Calculated properties

Formula	Space group	System	Theory	Remark	Result
NdAlSi2	P-3m1	-	r²SCAN	-	DOS near EF (about ±0.4 eV) 0.773 states/eV per atom; electron spin polarization in an energy window around EF 64.10 %; maximum local spin moment 2.864 μB
Ni₂CuBi₄	P2₁/m	Au atom occupying a Cu lattice site (AuCu), substitution level 1/4	WC	-	DOS near EF (about ±0.4 eV) 0.404 states/eV per atom
La₂Pd₃AgP₄	P4̄m2	neutral Pd monovacancy (VPd) (4-fold site), supercell of 40 atoms	optB88-vdW	-	DOS near EF (about ±0.4 eV) 0.325 states/eV per atom
Pt2BiSb	P-6m2	neutral Bi vacancy, 32-atom cell	LDA	-	DOS near EF (about ±0.4 eV) 0.517 states/eV per atom
MnFe₂Pt₂Ni₅	C2/m	Mo atom occupying a Fe lattice site (MoFe), substitution level 1/6	r²SCAN	-	DOS near EF (about ±0.4 eV) 0.711 states/eV per atom; electron spin polarization in an energy window around EF -38.43 %; total spin magnetic moment of the cell 37.32 μB; maximum local spin moment 3.669 μB
Co₃Sn₂	C2/m	Sb atom occupying a Sn lattice site (SbSn) (6-fold site), substitution level 1/12	PBEsol	doubtful: it relaxed to a cell whose proportions differ from the given one's by over 8%	DOS near EF (about ±0.4 eV) 1.296 states/eV per atom; electron spin polarization in an energy window around EF -26.72 %; total spin magnetic moment of the cell 5.856 μB; maximum local spin moment 0.552 μB
Mo₃VSe₅Te₃	Pm	-	LDA	-	DOS near EF (about ±0.4 eV) 0.427 states/eV per atom
Sr₂MgGa₃Sn₄	C222	Bi atom occupying a Sn lattice site (BiSn) (site 1 of 3), substitution level 1/12	r²SCAN	-	DOS near EF (about ±0.4 eV) 0.306 states/eV per atom
Sr₃NbTi₂O₉	P3̄m1	S atom occupying an O lattice site (SO) (next to 2 Ti), substitution level 1/27	r²SCAN	-	DOS near EF (about ±0.4 eV) 0.197 states/eV per atom
LuPd₂Si₂	I4/mmm	Pt atom occupying a Pd lattice site (PtPd), substitution level 1/10	rev-vdW-DF2	-	DOS near EF (about ±0.4 eV) 0.486 states/eV per atom
RbMnAs	P4/nmm	neutral As-on-Mn antisite (AsMn), supercell of 24 atoms	HSE06	-	DOS near EF (about ±0.4 eV) 0.189 states/eV per atom; electron spin polarization in an energy window around EF -15.04 %; total spin magnetic moment of the cell 5.317 μB; maximum local spin moment 4.155 μB
Mn₃Cu₄Ge₂	P6̄2m	As atom occupying a Ge lattice site (AsGe), substitution level 1/6	HSE06	-	DOS near EF (about ±0.4 eV) 0.219 states/eV per atom; electron spin polarization in an energy window around EF -1.92 %; maximum local spin moment 3.946 μB
NbVNi	Amm2	Zr atom occupying a vanadium lattice site (Zr_V) (site 1 of 3), substitution level 1/12	r²SCAN	-	DOS near EF (about ±0.4 eV) 1.093 states/eV per atom
SnGeSi₄	P3̄m1	-	HSE06	-	DOS near EF (about ±0.4 eV) 0.044 states/eV per atom
ScZrIr₂	P4/mmm	-	TPSS	-	DOS near EF (about ±0.4 eV) 0.611 states/eV per atom
ZrPd₆Au₂	C2/m	neutral Zr monovacancy (VZr), supercell of 36 atoms	r²SCAN	-	DOS near EF (about ±0.4 eV) 0.679 states/eV per atom
Ge₁₀Si₅C	Pm	In atom occupying a Ge lattice site (InGe) (site 3 of 10), substitution level 1/20	PBEsol	-	DOS near EF (about ±0.4 eV) 0.135 states/eV per atom
Ti₄InN₂S	P6̄m2	-	r2SCAN+D3(BJ)-ATM	-	DOS near EF (about ±0.4 eV) 0.479 states/eV per atom
Hf₆Zr₂Mn	P6̄2m	-	OFR2	-	DOS near EF (about ±0.4 eV) 1.142 states/eV per atom
PdNi3Ga3Al	R3	neutral Ni-on-Al antisite, 32-atom cell	PBEsol	-	DOS near EF (about ±0.4 eV) 0.499 states/eV per atom
BaRh2Ga5	C2/m	-	r2SCAN+SOC	-	DOS near EF (about ±0.4 eV) 0.434 states/eV per atom
LaZnSi	P6₃/mmc	neutral interstitial Zn (Znᵢ), supercell of 24 atoms	r²SCAN	-	DOS near EF (about ±0.4 eV) 0.407 states/eV per atom
Ti4Ag5Au	Amm2	-	N12	-	DOS near EF (about ±0.4 eV) 1.170 states/eV per atom; electron spin polarization in an energy window around EF 2.93 %; maximum local spin moment 0.381 μB
RuWO₅	Pmma	P atom occupying an O lattice site (PO) (next to 2 Ru), substitution level 1/20	r²SCAN	-	DOS near EF (about ±0.4 eV) 0.213 states/eV per atom
Ca6Mg3Cu10Au2Ga9	P2	far pair	AM05	-	DOS near EF (about ±0.4 eV) 0.457 states/eV per atom
body-centered cubic Nb	-	substitutional As atom (AsNb), dopant: As, 12.5%	r²SCAN	-	DOS near EF (about ±0.4 eV) 0.635 states/eV per atom
Co₆CuPd	Pmm2	-	PBEsol	-	DOS near EF (about ±0.4 eV) 0.979 states/eV per atom; electron spin polarization in an energy window around EF -54.97 %; maximum local spin moment 1.605 μB; excess enthalpy over a mechanical mixture of P6̄m2 Co₃Cu and P6̄m2 Co₃Pd -13.30 meV/atom
Sc4Ga2CN	P-3m1	neutral Ga-on-Sc antisite (next to 3 C), 32-atom cell	r²SCAN	-	DOS near EF (about ±0.4 eV) 0.426 states/eV per atom
Ti₃Hf₂C₂N₃	R3̄m	neutral C monovacancy (VC), supercell of 40 atoms	r2SCAN+SOC	-	DOS near EF (about ±0.4 eV) 0.331 states/eV per atom
In₂AlTe₄	I4̄2m	neutral interstitial Al (Alᵢ), supercell of 28 atoms	HSE06	-	DOS near EF (about ±0.4 eV) 0.151 states/eV per atom
Ba₂NiSi₃	P6̄2m	Ga atom occupying a Si lattice site (GaSi) (site 1 of 2), substitution level 1/18	PBEsol	-	DOS near EF (about ±0.4 eV) 0.418 states/eV per atom
Ti₄GaGeN₂	P6̄m2	Pb atom occupying a Ga lattice site (PbGa), substitution level 1/4	HSE06	-	DOS near EF (about ±0.4 eV) 0.382 states/eV per atom